Relaxed structures from a DFT study of these cases:
- H2 adsorbed on a full inhibitor layer of 1-hexyne (bound by BuCCH → C6H9* + ½ H2; 6.3 per nm²) on bare Ru(0001)
- the reaction C6H9* + H2 → BuCCH + H* at a full inhibitor layer of 1-hexyne (bound by BuCCH → C6H9* + ½ H2; 6.3 per nm²) on bare Ru(0001)

They can include metastable forms and reference structures, such as a clean host or a free molecule. Learned potentials proposed many of the starting structures, and made any amorphous part.

A slab (C60H90Ru100), relaxed in r2SCAN+rVV10 with the first 50 atoms held:
250
Lattice="13.485 0 0 -6.7425 11.6784 0 0 0 30" pbc="T T F"
Ru 0 1.557 6
Ru 2.697 1.557 6
Ru 5.394 1.557 6
Ru 8.091 1.557 6
Ru 10.788 1.557 6
Ru -1.349 3.893 6
Ru 1.348 3.893 6
Ru 4.045 3.893 6
Ru 6.742 3.893 6
Ru 9.439 3.893 6
Ru -2.697 6.229 6
Ru 0 6.229 6
Ru 2.697 6.229 6
Ru 5.394 6.229 6
Ru 8.091 6.229 6
Ru -4.046 8.564 6
Ru -1.349 8.564 6
Ru 1.348 8.564 6
Ru 4.045 8.564 6
Ru 6.742 8.564 6
Ru -5.394 10.9 6
Ru -2.697 10.9 6
Ru 0 10.9 6
Ru 2.697 10.9 6
Ru 5.394 10.9 6
Ru 1.348 0.779 8.126
Ru 4.045 0.779 8.126
Ru 6.742 0.779 8.126
Ru 9.439 0.779 8.126
Ru 12.136 0.779 8.126
Ru 0 3.114 8.126
Ru 2.697 3.114 8.126
Ru 5.394 3.114 8.126
Ru 8.091 3.114 8.126
Ru 10.788 3.114 8.126
Ru -1.349 5.45 8.126
Ru 1.348 5.45 8.126
Ru 4.045 5.45 8.126
Ru 6.742 5.45 8.126
Ru 9.439 5.45 8.126
Ru -2.697 7.786 8.126
Ru 0 7.786 8.126
Ru 2.697 7.786 8.126
Ru 5.394 7.786 8.126
Ru 8.091 7.786 8.126
Ru -4.046 10.121 8.126
Ru -1.349 10.121 8.126
Ru 1.348 10.121 8.126
Ru 4.045 10.121 8.126
Ru 6.742 10.121 8.126
Ru 5.404 1.55 10.222
Ru 8.084 1.546 10.222
Ru 2.701 1.561 10.221
Ru 10.788 1.556 10.218
Ru -1.337 3.886 10.219
Ru 1.343 3.882 10.226
Ru 4.045 3.895 10.221
Ru 9.446 3.898 10.212
Ru -2.695 6.232 10.213
Ru 2.702 6.232 10.222
Ru 5.403 6.22 10.223
Ru 8.083 6.219 10.22
Ru -4.04 8.569 10.212
Ru -1.335 8.558 10.219
Ru 1.343 8.555 10.228
Ru 4.046 8.567 10.223
Ru -5.402 10.891 10.22
Ru -2.693 10.905 10.215
Ru 2.704 10.902 10.222
Ru 5.404 10.892 10.228
Ru -0.002 1.586 10.274
Ru 6.741 3.924 10.267
Ru 0.006 6.258 10.27
Ru 6.742 8.594 10.27
Ru 0.007 10.93 10.273
Ru 4.072 0.717 12.32
Ru 9.414 0.722 12.318
Ru 1.384 0.77 12.33
Ru 12.099 0.763 12.347
Ru 2.676 3.05 12.33
Ru 5.361 3.102 12.336
Ru 8.13 3.116 12.32
Ru 10.813 3.056 12.305
Ru -1.381 5.447 12.328
Ru 1.387 5.437 12.334
Ru 4.071 5.385 12.324
Ru 9.42 5.394 12.309
Ru -2.667 7.73 12.305
Ru 2.677 7.722 12.33
Ru 5.363 7.771 12.336
Ru 8.132 7.784 12.323
Ru -4.063 10.064 12.305
Ru -1.378 10.116 12.33
Ru 1.392 10.111 12.342
Ru 4.072 10.056 12.331
Ru 6.746 0.668 12.605
Ru -0.008 3.002 12.596
Ru 6.75 5.34 12.593
Ru 0.004 7.676 12.598
Ru 6.75 10.01 12.594
C 5.231 1.789 13.74
C 8.258 1.827 13.724
C -1.517 4.14 13.724
C 1.506 4.125 13.738
C 5.236 6.453 13.736
C 8.26 6.482 13.722
C -1.509 8.809 13.726
C -5.223 11.141 13.728
C 1.517 8.804 13.751
C 5.239 11.12 13.752
C 8.323 5.211 14.147
C -1.573 7.535 14.146
C -5.145 9.866 14.142
C 5.179 0.517 14.163
C 8.3 0.56 14.16
C 1.534 2.849 14.157
C -1.591 2.87 14.153
C 5.197 5.179 14.157
C 1.55 7.527 14.164
C 5.206 9.843 14.165
H 2.348 1.315 15.34
H 4.372 3.641 15.33
H 2.37 5.972 15.318
H 4.441 8.25 15.309
H 10.584 1.881 15.443
C 1.605 2.108 15.445
H 9.608 4.188 15.437
C 5.117 4.433 15.442
C 8.569 4.539 15.45
H -2.852 6.504 15.435
C -1.811 6.85 15.443
C 1.637 6.773 15.444
H -3.869 8.768 15.382
C 5.147 9.074 15.44
C -4.89 9.164 15.427
H -2.468 10.711 15.356
H 2.89 11.304 15.441
H 12.206 1.279 15.531
C 11.631 2.207 15.459
H 7.971 3.626 15.517
H -1.219 5.932 15.492
H 7.965 8.273 15.493
H 1.29 10.638 15.538
C -1.679 11.463 15.454
C 1.832 11.585 15.467
H 0.661 1.573 15.587
H 6.06 3.897 15.585
H 0.689 6.248 15.596
H 6.113 8.58 15.581
H -0.763 10.881 15.604
H 3.779 1.045 16.646
H 8.824 1.742 16.571
H 1.328 3.894 16.64
H -2.177 4.025 16.572
H 8.93 6.344 16.573
H -2.153 8.638 16.6
H -4.379 10.89 16.616
C 4.801 0.661 16.679
C 8.307 0.784 16.689
H 7.245 1.028 16.744
H 5.444 1.546 16.658
C 1.904 2.963 16.676
C -1.608 3.096 16.677
H 2.954 3.265 16.668
H -0.559 3.396 16.708
C 4.813 5.277 16.68
C 8.336 5.43 16.668
H 3.764 5.578 16.668
H 7.294 5.758 16.69
H 5.391 6.207 16.657
C 1.968 7.605 16.683
C -1.561 7.72 16.672
H 3.023 7.885 16.665
H -0.519 8.047 16.688
H 1.407 8.546 16.672
C 4.791 9.876 16.69
C -5.058 10.032 16.67
H 3.72 10.08 16.687
H 7.416 10.453 16.696
H 5.294 10.851 16.675
H 10.41 2.171 17.92
H 4.574 3.549 17.932
H 9.758 4.446 17.919
H 2.191 5.874 17.937
H -2.963 6.69 17.913
H 8.077 8.329 17.933
H -3.755 8.856 17.891
C -4.78 9.228 17.933
H 3.107 11.657 17.928
C 8.767 0.108 17.975
H 2.133 1.25 17.955
H 11.974 1.409 18.005
H 0.535 1.928 17.959
C 1.593 2.203 17.96
C 11.479 2.388 17.965
H 8.165 3.748 17.992
H 6.175 4.223 17.952
C 5.118 4.499 17.954
C 8.698 4.706 17.957
H -1.359 6.02 17.97
H 0.598 6.567 17.96
C 1.658 6.83 17.959
C -1.908 6.969 17.952
H 4.657 8.148 17.956
H 6.222 8.908 17.957
C 5.152 9.125 17.965
H -2.37 10.672 17.961
H 1.605 10.772 18.017
H -0.699 11.166 17.976
C -1.723 11.556 17.968
C 4.765 0.688 19.231
C 8.41 0.859 19.249
H 5.341 1.617 19.226
C 1.924 2.979 19.226
C -1.703 3.165 19.238
H 1.442 3.96 19.224
C 4.784 5.249 19.236
C 8.414 5.497 19.226
H 5.255 6.236 19.249
C 2.004 7.58 19.236
C -1.633 7.746 19.231
H 1.549 8.575 19.243
C 4.791 9.872 19.241
C -4.988 10.008 19.222
H 5.233 10.872 19.25
H 3.716 0.965 19.323
H 8.835 1.865 19.253
H 2.997 3.147 19.322
H -0.64 3.391 19.322
H -2.239 4.117 19.266
H 3.71 5.401 19.343
H 7.362 5.773 19.292
H 8.995 6.422 19.261
H 3.081 7.715 19.34
H -0.586 8.044 19.296
H -2.231 8.658 19.285
H 3.711 9.992 19.341
H -6.002 10.409 19.282
H -4.299 10.852 19.285
H 7.331 0.959 19.363
H 5.039 0.128 20.128
H 8.791 0.339 20.132
H 1.592 2.446 20.121
H 11.491 2.598 20.125
H 5.13 4.704 20.118
H 8.663 4.918 20.118
H 1.651 7.047 20.121
H -1.864 7.148 20.116
H 5.15 9.342 20.127
H -4.824 9.38 20.101

A slab (C60H92Ru100), relaxed in r2SCAN+rVV10 with the first 50 atoms held:
252
Lattice="13.485 0 0 -6.7425 11.6784 0 0 0 30" pbc="T T F"
Ru 0 1.557 6
Ru 2.697 1.557 6
Ru 5.394 1.557 6
Ru 8.091 1.557 6
Ru 10.788 1.557 6
Ru -1.349 3.893 6
Ru 1.348 3.893 6
Ru 4.045 3.893 6
Ru 6.742 3.893 6
Ru 9.439 3.893 6
Ru -2.697 6.229 6
Ru 0 6.229 6
Ru 2.697 6.229 6
Ru 5.394 6.229 6
Ru 8.091 6.229 6
Ru -4.046 8.564 6
Ru -1.349 8.564 6
Ru 1.348 8.564 6
Ru 4.045 8.564 6
Ru 6.742 8.564 6
Ru -5.394 10.9 6
Ru -2.697 10.9 6
Ru 0 10.9 6
Ru 2.697 10.9 6
Ru 5.394 10.9 6
Ru 1.348 0.779 8.126
Ru 4.045 0.779 8.126
Ru 6.742 0.779 8.126
Ru 9.439 0.779 8.126
Ru 12.136 0.779 8.126
Ru 0 3.114 8.126
Ru 2.697 3.114 8.126
Ru 5.394 3.114 8.126
Ru 8.091 3.114 8.126
Ru 10.788 3.114 8.126
Ru -1.349 5.45 8.126
Ru 1.348 5.45 8.126
Ru 4.045 5.45 8.126
Ru 6.742 5.45 8.126
Ru 9.439 5.45 8.126
Ru -2.697 7.786 8.126
Ru 0 7.786 8.126
Ru 2.697 7.786 8.126
Ru 5.394 7.786 8.126
Ru 8.091 7.786 8.126
Ru -4.046 10.121 8.126
Ru -1.349 10.121 8.126
Ru 1.348 10.121 8.126
Ru 4.045 10.121 8.126
Ru 6.742 10.121 8.126
Ru 5.404 1.549 10.222
Ru 8.085 1.546 10.222
Ru 2.701 1.561 10.221
Ru 10.788 1.556 10.217
Ru -1.337 3.884 10.22
Ru 1.343 3.881 10.225
Ru 4.045 3.894 10.22
Ru 9.446 3.897 10.212
Ru -2.695 6.232 10.213
Ru 2.703 6.231 10.221
Ru 5.403 6.218 10.223
Ru 8.084 6.219 10.22
Ru -4.039 8.568 10.211
Ru -1.335 8.558 10.218
Ru 1.344 8.554 10.228
Ru 4.046 8.567 10.222
Ru -5.402 10.89 10.219
Ru -2.694 10.904 10.215
Ru 2.703 10.901 10.222
Ru 5.403 10.891 10.228
Ru -0.001 1.585 10.273
Ru 6.742 3.923 10.267
Ru 0.006 6.259 10.269
Ru 6.742 8.594 10.268
Ru 0.007 10.931 10.272
Ru 4.071 0.717 12.32
Ru 9.415 0.721 12.318
Ru 1.384 0.77 12.33
Ru 12.1 0.763 12.345
Ru 2.676 3.05 12.329
Ru 5.362 3.101 12.335
Ru 8.129 3.116 12.32
Ru 10.814 3.054 12.306
Ru -1.38 5.447 12.327
Ru 1.387 5.437 12.333
Ru 4.072 5.385 12.324
Ru 9.421 5.393 12.309
Ru -2.668 7.73 12.304
Ru 2.678 7.721 12.33
Ru 5.364 7.771 12.334
Ru 8.132 7.784 12.322
Ru -4.064 10.064 12.305
Ru -1.377 10.117 12.329
Ru 1.391 10.111 12.341
Ru 4.072 10.056 12.331
Ru 6.747 0.667 12.605
Ru -0.008 3.002 12.596
Ru 6.75 5.34 12.592
Ru 0.004 7.676 12.596
Ru 6.752 10.011 12.594
C 5.231 1.789 13.739
C 8.258 1.827 13.725
C -1.519 4.142 13.723
C 1.506 4.125 13.736
C 5.237 6.456 13.735
C 8.26 6.481 13.721
C -1.508 8.808 13.724
C -5.222 11.142 13.729
C 1.518 8.804 13.751
C 5.24 11.12 13.751
C 8.322 5.21 14.146
C -1.572 7.535 14.144
C -5.146 9.868 14.143
C 5.179 0.516 14.162
C 8.299 0.561 14.163
C -1.588 2.872 14.153
C 1.536 2.851 14.157
C 5.197 5.182 14.156
C 1.552 7.526 14.162
C 5.207 9.843 14.165
H 2.357 1.32 15.34
H 4.371 3.645 15.329
H 2.372 5.97 15.314
H 4.441 8.251 15.306
H 10.593 1.876 15.447
C 1.612 2.112 15.446
H 9.603 4.181 15.434
C 5.117 4.436 15.44
C 8.566 4.537 15.449
H -2.85 6.5 15.432
C -1.81 6.849 15.441
C 1.639 6.771 15.441
H -3.87 8.768 15.383
C 5.147 9.073 15.439
C -4.89 9.168 15.43
H -2.472 10.717 15.36
H 2.886 11.294 15.439
H 12.22 1.286 15.535
C 11.638 2.209 15.46
H 7.964 3.628 15.518
H -1.215 5.933 15.491
H 7.962 8.279 15.501
H 1.281 10.643 15.545
C -1.678 11.463 15.454
C 1.831 11.585 15.47
H 0.67 1.574 15.591
H 6.059 3.898 15.583
H 0.691 6.245 15.593
H 6.112 8.579 15.581
H -0.765 10.876 15.601
H 5.46 1.55 16.645
H 8.838 1.744 16.567
H 1.335 3.9 16.637
H -2.183 4.029 16.567
H 8.939 6.341 16.573
H -2.156 8.637 16.597
H -4.374 10.901 16.604
C 4.814 0.667 16.677
C 8.32 0.788 16.694
H 3.794 1.054 16.651
C 1.912 2.97 16.675
C -1.604 3.106 16.673
H 2.961 3.272 16.663
H -0.558 3.42 16.695
C 4.816 5.281 16.678
C 8.339 5.43 16.667
H 3.767 5.582 16.668
H 7.299 5.764 16.69
H 5.394 6.211 16.654
C 1.97 7.601 16.681
C -1.562 7.72 16.67
H 3.024 7.882 16.663
H -0.521 8.05 16.684
H 1.408 8.541 16.672
C 4.79 9.874 16.69
C -5.052 10.043 16.669
H 3.718 10.071 16.691
H 7.422 10.464 16.695
H 5.287 10.852 16.674
H 7.26 1.032 16.761
H 10.437 2.171 17.937
H 4.577 3.554 17.931
H 6.179 4.227 17.947
H 9.755 4.434 17.916
H 2.196 5.868 17.931
H -2.96 6.692 17.918
C -1.904 6.969 17.95
H 8.092 8.351 17.949
H -3.742 8.885 17.9
C -4.769 9.252 17.939
H 3.137 11.672 17.917
C 8.797 0.115 17.975
H 2.142 1.259 17.957
H 12.012 1.433 18.013
H 0.545 1.939 17.962
C 1.603 2.212 17.961
C 11.502 2.404 17.97
H 8.156 3.748 17.989
C 5.122 4.503 17.952
C 8.697 4.702 17.955
H -1.357 6.019 17.964
H 0.603 6.559 17.957
C 1.662 6.823 17.955
H 4.671 8.145 17.956
H 6.23 8.916 17.953
C 5.159 9.125 17.964
H -2.355 10.691 17.978
H 1.642 10.777 18.025
H -0.681 11.177 17.976
C -1.704 11.571 17.971
C 4.797 0.72 19.225
H 5.382 1.644 19.206
H 8.824 1.893 19.228
C 1.938 2.989 19.226
C -1.677 3.199 19.232
H 1.46 3.973 19.222
C 4.792 5.253 19.235
C 8.419 5.493 19.226
H 5.264 6.24 19.247
C 2.009 7.574 19.232
C -1.616 7.746 19.227
H 1.556 8.569 19.237
C 4.795 9.869 19.242
C -4.981 10.047 19.218
H 5.227 10.874 19.248
C 8.451 0.866 19.253
H 3.75 1.008 19.316
H 3.011 3.153 19.322
H -0.623 3.473 19.282
H -2.254 4.125 19.272
H 3.719 5.406 19.345
H 7.369 5.779 19.29
H 9.008 6.412 19.264
H 3.086 7.706 19.337
H -0.572 8.055 19.271
H -2.224 8.651 19.294
H 3.715 9.978 19.346
H -5.996 10.446 19.271
H -4.294 10.893 19.272
H 7.374 0.913 19.411
H 5.068 0.169 20.128
H 8.895 0.38 20.126
H 1.602 2.46 20.121
H 11.569 2.624 20.129
H 5.14 4.708 20.115
H 8.661 4.909 20.117
H 1.653 7.044 20.118
H -1.824 7.142 20.114
H 5.164 9.344 20.126
H -4.818 9.43 20.105
H 0.438 10.293 21.093
H -0.129 9.819 21.163

A slab (C54H82Ru100), relaxed in r2SCAN+rVV10 with the first 50 atoms held:
236
Lattice="13.485 0 0 -6.7425 11.6784 0 0 0 30" pbc="T T F"
Ru 0 1.557 6
Ru 2.697 1.557 6
Ru 5.394 1.557 6
Ru 8.091 1.557 6
Ru 10.788 1.557 6
Ru -1.349 3.893 6
Ru 1.348 3.893 6
Ru 4.045 3.893 6
Ru 6.742 3.893 6
Ru 9.439 3.893 6
Ru -2.697 6.229 6
Ru 0 6.229 6
Ru 2.697 6.229 6
Ru 5.394 6.229 6
Ru 8.091 6.229 6
Ru -4.046 8.564 6
Ru -1.349 8.564 6
Ru 1.348 8.564 6
Ru 4.045 8.564 6
Ru 6.742 8.564 6
Ru -5.394 10.9 6
Ru -2.697 10.9 6
Ru 0 10.9 6
Ru 2.697 10.9 6
Ru 5.394 10.9 6
Ru 1.348 0.779 8.126
Ru 4.045 0.779 8.126
Ru 6.742 0.779 8.126
Ru 9.439 0.779 8.126
Ru 12.136 0.779 8.126
Ru 0 3.114 8.126
Ru 2.697 3.114 8.126
Ru 5.394 3.114 8.126
Ru 8.091 3.114 8.126
Ru 10.788 3.114 8.126
Ru -1.349 5.45 8.126
Ru 1.348 5.45 8.126
Ru 4.045 5.45 8.126
Ru 6.742 5.45 8.126
Ru 9.439 5.45 8.126
Ru -2.697 7.786 8.126
Ru 0 7.786 8.126
Ru 2.697 7.786 8.126
Ru 5.394 7.786 8.126
Ru 8.091 7.786 8.126
Ru -4.046 10.121 8.126
Ru -1.349 10.121 8.126
Ru 1.348 10.121 8.126
Ru 4.045 10.121 8.126
Ru 6.742 10.121 8.126
Ru 2.705 1.565 10.224
Ru 5.405 1.555 10.223
Ru 8.084 1.554 10.215
Ru 10.789 1.555 10.224
Ru -1.336 3.89 10.218
Ru 1.345 3.879 10.227
Ru 4.046 3.89 10.217
Ru 6.748 3.899 10.241
Ru 9.44 3.898 10.233
Ru -2.695 6.236 10.216
Ru 2.707 6.237 10.233
Ru 5.393 6.226 10.234
Ru 8.089 6.23 10.22
Ru -4.048 8.567 10.218
Ru -1.332 8.563 10.218
Ru 1.345 8.558 10.23
Ru 4.05 8.558 10.232
Ru -5.4 10.894 10.22
Ru -2.692 10.907 10.218
Ru 2.7 10.902 10.216
Ru 5.406 10.895 10.231
Ru -0.003 1.583 10.279
Ru 0.004 6.266 10.272
Ru 6.751 8.588 10.275
Ru 0.007 10.934 10.277
Ru 4.081 0.727 12.33
Ru 9.411 0.733 12.312
Ru 1.391 0.776 12.339
Ru 2.684 3.057 12.334
Ru 10.821 3.057 12.31
Ru 5.363 3.165 12.339
Ru -1.383 5.449 12.331
Ru 1.376 5.437 12.323
Ru 4.109 5.42 12.292
Ru 6.709 5.394 12.342
Ru 9.454 5.397 12.322
Ru -2.66 7.74 12.302
Ru 5.366 7.743 12.307
Ru -4.053 10.063 12.302
Ru -1.374 10.12 12.332
Ru 1.392 10.121 12.345
Ru 4.061 10.067 12.324
Ru 12.099 0.754 12.365
Ru 8.116 3.185 12.386
Ru 2.684 7.712 12.387
Ru 8.122 7.76 12.355
Ru 6.741 0.681 12.611
Ru -0.004 3.002 12.594
Ru -0.004 7.683 12.614
Ru 6.771 9.999 12.577
H 4.056 6.932 13.38
C 8.263 1.803 13.705
C -1.506 4.131 13.721
C 1.504 4.142 13.724
C 8.086 6.318 13.659
C -1.517 8.816 13.739
C -5.212 11.138 13.724
C 5.254 11.07 13.743
C 5.203 1.879 13.752
C 1.491 8.831 13.768
C 8.07 5.013 14.046
C -1.584 2.859 14.148
C 1.542 2.865 14.147
C 5.227 9.768 14.111
C -5.131 9.86 14.134
C 8.305 0.548 14.166
C 5.187 0.601 14.168
C -1.608 7.542 14.156
C 1.516 7.554 14.182
H 4.521 8.118 15.239
H 2.408 6.005 15.298
H 2.375 1.365 15.364
H 10.643 1.781 15.429
H 7.296 3.583 15.405
C 8.038 4.388 15.407
H -2.931 6.525 15.42
C -1.875 6.832 15.436
C 1.647 6.777 15.445
H -3.802 8.84 15.381
C 5.204 8.964 15.368
C -4.842 9.182 15.429
H -2.465 10.805 15.373
H 2.905 11.269 15.423
C 1.652 2.178 15.459
C 11.657 2.196 15.458
H -1.315 5.893 15.457
H 8.059 8.262 15.515
H 6.19 8.508 15.497
H 1.297 10.628 15.545
C -1.66 11.542 15.459
C 1.851 11.568 15.467
H 12.308 1.323 15.563
H 9.004 3.898 15.579
H 0.717 6.219 15.6
H -0.753 10.943 15.591
H 0.703 1.679 15.677
H 6.776 5.858 16.348
H 3.074 3.413 16.514
H 1.434 4.029 16.546
H 11.096 3.97 16.543
C 7.738 5.365 16.539
H 5.517 1.62 16.648
H 8.875 1.72 16.58
C -1.681 3.139 16.65
C 2.024 3.109 16.613
H -0.682 3.59 16.64
H 8.495 6.159 16.555
H 2.994 7.971 16.625
H -2.118 8.606 16.644
C 4.835 9.747 16.627
H 3.761 9.941 16.628
H 5.322 10.73 16.609
H -4.407 10.964 16.561
C 4.856 0.748 16.685
C 8.361 0.761 16.7
H 3.843 1.154 16.662
C -1.589 7.649 16.692
C 1.978 7.583 16.699
H -0.528 7.903 16.728
C -5.037 10.073 16.654
H 7.417 10.44 16.683
H 7.302 1.005 16.787
H 1.325 8.458 16.785
H 2.507 5.829 17.805
H 6.952 3.857 17.851
C 7.705 4.655 17.887
H -1.48 5.905 17.928
H -3.055 6.662 17.916
C 1.846 6.693 17.929
C -1.98 6.879 17.947
H 4.754 8.007 17.887
H 6.295 8.815 17.884
H -3.649 9.032 17.906
C 5.22 9 17.896
C -4.698 9.333 17.94
H 3.192 11.614 17.886
C 8.853 0.068 17.965
H 2.289 1.472 17.98
H 12.229 1.557 18.042
H 10.548 2.008 17.955
H 0.715 2.209 18.049
C 1.781 2.441 17.961
C 11.557 2.422 17.969
H 8.667 4.152 18.049
H 0.828 6.285 17.953
H 8.221 8.396 17.981
H 1.692 10.732 18.009
H -2.349 10.789 17.995
H -0.659 11.22 17.968
C -1.669 11.647 17.976
H 6.462 6.112 18.905
H 3.273 3.553 19.081
C 7.411 5.589 19.052
C 4.878 0.808 19.231
H 5.49 1.713 19.198
H 8.867 1.849 19.213
C -1.766 3.313 19.191
C 2.216 3.28 19.153
H -0.771 3.766 19.225
H 10.989 4.127 19.18
H 1.641 4.207 19.211
H 8.192 6.348 19.153
C -1.631 7.6 19.241
C 4.839 9.743 19.169
C -4.953 10.151 19.197
H 5.253 10.755 19.168
H -4.344 11.058 19.204
C 8.528 0.81 19.253
H 3.842 1.128 19.341
C 2.153 7.379 19.252
H 3.215 7.602 19.348
H -0.558 7.792 19.301
H 1.611 8.324 19.347
H -2.138 8.565 19.315
H 3.757 9.836 19.268
H -5.998 10.459 19.261
H 7.455 0.827 19.44
H 7.351 5.048 19.998
H 5.149 0.252 20.132
H 9.009 0.338 20.113
H 2.073 2.743 20.093
H 11.576 2.751 20.116
H 1.871 6.75 20.099
H -1.913 7.01 20.116
H 5.213 9.231 20.058
H -4.715 9.585 20.1
